DFT results

With r²SCAN, we obtain for Ti5In2Sb (space group I4/mmm) a 3d-projected local density of states at the Fermi level per eV per titanium atom of 1.10, a 5s-projected local density of states at the Fermi level per eV per indium atom of 0.014, a 5p-projected local density of states at the Fermi level per eV per indium atom of 0.21, a 5s-projected local density of states at the Fermi level per eV per antimony atom of 0.003 and a 5p-projected local density of states at the Fermi level per eV per antimony atom of 0.074. With r²SCAN, we obtain for Cr3RhAs4 (space group P2/m) a 3d-projected local density of states at the Fermi level per eV per chromium atom of 0.45, a 4d-projected local density of states at the Fermi level per eV per rhodium atom of 0.53, a 4s-projected local density of states at the Fermi level per eV per arsenic atom of 0.035 and a 4p-projected local density of states at the Fermi level per eV per arsenic atom of 0.25. Calculations on Ni3Sb2Te2 (space group C2/m) with r²SCAN yield a 3d-projected local density of states at the Fermi level per eV per nickel atom of 0.58, a 5s-projected local density of states at the Fermi level per eV per antimony atom of 0.094, a 5p-projected local density of states at the Fermi level per eV per antimony atom of 0.39, a 5s-projected local density of states at the Fermi level per eV per tellurium atom of 0.045 and a 5p-projected local density of states at the Fermi level per eV per tellurium atom of 0.45. With r²SCAN, we obtain for LaYRhGe (space group Amm2) a 5d-projected local density of states at the Fermi level per eV per lanthanum atom of 0.73, a 4f-projected local density of states at the Fermi level per eV per lanthanum atom of 0.077, a 4d-projected local density of states at the Fermi level per eV per yttrium atom of 0.75, a 4d-projected local density of states at the Fermi level per eV per rhodium atom of 0.33, a 4s-projected local density of states at the Fermi level per eV per germanium atom of 0.010 and a 4p-projected local density of states at the Fermi level per eV per germanium atom of 0.25. Calculations on Ba2Ir2Al3 (space group C2/m) with r²SCAN yield a 5d-projected local density of states at the Fermi level per eV per barium atom of 0.51, a 5d-projected local density of states at the Fermi level per eV per iridium atom of 0.33 and a 3p-projected local density of states at the Fermi level per eV per aluminum atom of 0.37. Calculations on Mg4PdSb (space group C2/c) with r²SCAN yield a 4d-projected local density of states at the Fermi level per eV per palladium atom of 0.071, a 5s-projected local density of states at the Fermi level per eV per antimony atom of 0.026 and a 5p-projected local density of states at the Fermi level per eV per antimony atom of 0.22. Calculations on Mg13Al16 (space group I-43m) with r²SCAN yield a 3p-projected local density of states at the Fermi level per eV per aluminum atom of 0.36. Calculations on EuMg2H6 (space group P4/mmm) with r²SCAN yield a 5d-projected local density of states at the Fermi level per eV per europium atom of 0.008, a 4f-projected local density of states at the Fermi level per eV per europium atom of 0.081 and a 1s-projected local density of states at the Fermi level per eV per hydrogen atom of 0.001. Calculations on Pd2Pt8Cu (space group C2/m) with r²SCAN yield a 4d-projected local density of states at the Fermi level per eV per palladium atom of 1.12, a 5d-projected local density of states at the Fermi level per eV per platinum atom of 1.25 and a 3d-projected local density of states at the Fermi level per eV per copper atom of 0.46. With r²SCAN, we obtain for Pr6Fe13Zn (space group I4/mcm) a 5d-projected local density of states at the Fermi level per eV per praseodymium atom of 1.07, a 3d-projected local density of states at the Fermi level per eV per iron atom of 0.58 and a 3d-projected local density of states at the Fermi level per eV per zinc atom of 0.010. Calculations on Y3Mg3PtGe2 (space group P-62m) with r²SCAN yield a 4d-projected local density of states at the Fermi level per eV per yttrium atom of 0.44, a 5d-projected local density of states at the Fermi level per eV per platinum atom of 0.083, a 4s-projected local density of states at the Fermi level per eV per germanium atom of 0.003 and a 4p-projected local density of states at the Fermi level per eV per germanium atom of 0.18. Calculations on Y3NiGa3Ge2 (space group P-62m) with r²SCAN yield a 4d-projected local density of states at the Fermi level per eV per yttrium atom of 0.56, a 3d-projected local density of states at the Fermi level per eV per nickel atom of 0.77, a 4s-projected local density of states at the Fermi level per eV per gallium atom of 0.069, a 4p-projected local density of states at the Fermi level per eV per gallium atom of 0.22, a 4s-projected local density of states at the Fermi level per eV per germanium atom of 0.031 and a 4p-projected local density of states at the Fermi level per eV per germanium atom of 0.21. Calculations on Pt2Cu2P (space group Ccc2) with r²SCAN yield a 5d-projected local density of states at the Fermi level per eV per platinum atom of 0.33, a 3d-projected local density of states at the Fermi level per eV per copper atom of 0.13 and a 3p-projected local density of states at the Fermi level per eV per phosphorus atom of 0.39. With r²SCAN, we obtain for Zn6InGa6 (space group Immm) a 3d-projected local density of states at the Fermi level per eV per zinc atom of 0.013, a 5s-projected local density of states at the Fermi level per eV per indium atom of 0.15, a 5p-projected local density of states at the Fermi level per eV per indium atom of 0.19, a 4s-projected local density of states at the Fermi level per eV per gallium atom of 0.11 and a 4p-projected local density of states at the Fermi level per eV per gallium atom of 0.33. Calculations on Sc6Mg3O (space group R-3m) with r²SCAN yield a 3d-projected local density of states at the Fermi level per eV per scandium atom of 1.13 and a 2p-projected local density of states at the Fermi level per eV per oxygen atom of 0.045. Calculations on Pt5Ag2ZnB2 (space group P4/mbm) with r²SCAN yield a 5d-projected local density of states at the Fermi level per eV per platinum atom of 0.24, a 4d-projected local density of states at the Fermi level per eV per silver atom of 0.059, a 3d-projected local density of states at the Fermi level per eV per zinc atom of 0.011 and a 2p-projected local density of states at the Fermi level per eV per boron atom of 0.27. Calculations on LaCoAg (space group C2/m) with r²SCAN yield a 5d-projected local density of states at the Fermi level per eV per lanthanum atom of 0.66, a 4f-projected local density of states at the Fermi level per eV per lanthanum atom of 0.061, a 3d-projected local density of states at the Fermi level per eV per cobalt atom of 0.52 and a 4d-projected local density of states at the Fermi level per eV per silver atom of 0.044. With r²SCAN, we obtain for Mg5Ga2 (space group Ibam) a 4s-projected local density of states at the Fermi level per eV per gallium atom of 0.041 and a 4p-projected local density of states at the Fermi level per eV per gallium atom of 0.68. With r2SCAN+rVV10, we obtain for Co2VTe3 (space group P2_1/m) a 3d-projected local density of states at the Fermi level per eV per cobalt atom of 0.70, a 3d-projected local density of states at the Fermi level per eV per vanadium atom of 0.34, a 5s-projected local density of states at the Fermi level per eV per tellurium atom of 0.007 and a 5p-projected local density of states at the Fermi level per eV per tellurium atom of 0.16. With r²SCAN, we obtain for MgNi3N (space group Pm-3m) a 3d-projected local density of states at the Fermi level per eV per nickel atom of 0.72 and a 2p-projected local density of states at the Fermi level per eV per nitrogen atom of 0.46. Calculations on ZrRhAu2 (space group P4/nmm) with r²SCAN yield a 4d-projected local density of states at the Fermi level per eV per zirconium atom of 0.90, a 4d-projected local density of states at the Fermi level per eV per rhodium atom of 0.38 and a 5d-projected local density of states at the Fermi level per eV per gold atom of 0.10. With r2SCAN+rVV10, we obtain for La6SiAs2Te3 (space group C2/m) a 5p-projected local density of states at the Fermi level per eV per tellurium atom of 0.068. With r2SCAN+rVV10, we obtain for Rb4La3PaTe8 (space group R-3m) a 5d-projected local density of states at the Fermi level per eV per lanthanum atom of 0.59, a 4f-projected local density of states at the Fermi level per eV per lanthanum atom of 0.039, a 6d-projected local density of states at the Fermi level per eV per protactinium atom of 0.61, a 5f-projected local density of states at the Fermi level per eV per protactinium atom of 2.17, a 5s-projected local density of states at the Fermi level per eV per tellurium atom of 0.003 and a 5p-projected local density of states at the Fermi level per eV per tellurium atom of 0.039. Calculations on Rh3Sb (space group Pm-3m) with r²SCAN yield a 4d-projected local density of states at the Fermi level per eV per rhodium atom of 0.43, a 5s-projected local density of states at the Fermi level per eV per antimony atom of 0.034 and a 5p-projected local density of states at the Fermi level per eV per antimony atom of 0.013. With r²SCAN, we obtain for Y2RhZn (space group P4/mmm) a 4d-projected local density of states at the Fermi level per eV per yttrium atom of 0.64, a 4d-projected local density of states at the Fermi level per eV per rhodium atom of 0.48 and a 3d-projected local density of states at the Fermi level per eV per zinc atom of 0.013. Calculations on LaAgAl3 (space group I-4m2) with r²SCAN yield a 5d-projected local density of states at the Fermi level per eV per lanthanum atom of 0.56, a 4f-projected local density of states at the Fermi level per eV per lanthanum atom of 0.056, a 4d-projected local density of states at the Fermi level per eV per silver atom of 0.047 and a 3p-projected local density of states at the Fermi level per eV per aluminum atom of 0.20. Calculations on PuZnPN (space group R-3m) with r²SCAN yield a 6d-projected local density of states at the Fermi level per eV per plutonium atom of 0.092, a 5f-projected local density of states at the Fermi level per eV per plutonium atom of 1.91, a 3d-projected local density of states at the Fermi level per eV per zinc atom of 0.012, a 3p-projected local density of states at the Fermi level per eV per phosphorus atom of 0.20 and a 2p-projected local density of states at the Fermi level per eV per nitrogen atom of 0.062. Calculations on Cu8GaGe2 (space group Immm) with r²SCAN yield a 3d-projected local density of states at the Fermi level per eV per copper atom of 0.11, a 4s-projected local density of states at the Fermi level per eV per gallium atom of 0.11, a 4p-projected local density of states at the Fermi level per eV per gallium atom of 0.37, a 4s-projected local density of states at the Fermi level per eV per germanium atom of 0.054 and a 4p-projected local density of states at the Fermi level per eV per germanium atom of 0.47. With r²SCAN, we obtain for CuGe (space group P63/mmc) a 3d-projected local density of states at the Fermi level per eV per copper atom of 0.11, a 4s-projected local density of states at the Fermi level per eV per germanium atom of 0.084 and a 4p-projected local density of states at the Fermi level per eV per germanium atom of 0.39. Calculations on La3RhTe2 (space group I4/mmm) with r2SCAN+rVV10 yield a 5d-projected local density of states at the Fermi level per eV per lanthanum atom of 0.98, a 4f-projected local density of states at the Fermi level per eV per lanthanum atom of 0.076, a 4d-projected local density of states at the Fermi level per eV per rhodium atom of 0.28, a 5s-projected local density of states at the Fermi level per eV per tellurium atom of 0.002 and a 5p-projected local density of states at the Fermi level per eV per tellurium atom of 0.044. Calculations on TaRhPt4 (space group C2/m) with r²SCAN yield a 5d-projected local density of states at the Fermi level per eV per tantalum atom of 0.45, a 4d-projected local density of states at the Fermi level per eV per rhodium atom of 1.54 and a 5d-projected local density of states at the Fermi level per eV per platinum atom of 0.57. With r²SCAN, we obtain for Cu2Ag3Zn4 (space group C2/m) a 3d-projected local density of states at the Fermi level per eV per copper atom of 0.063, a 4d-projected local density of states at the Fermi level per eV per silver atom of 0.035 and a 3d-projected local density of states at the Fermi level per eV per zinc atom of 0.005.